Computed values

[r2SCAN] fcc Ir: near-Fermi-level density of states (DOS, window half-width ≈ 0.4 eV) = 0.849 states/eV per atom
[LDA] BaPd4B in Pnma, Au substituting for Pd (11-fold site), 1 in 16: near-Fermi-level density of states (DOS, window half-width ≈ 0.4 eV) = 0.313 states/eV per atom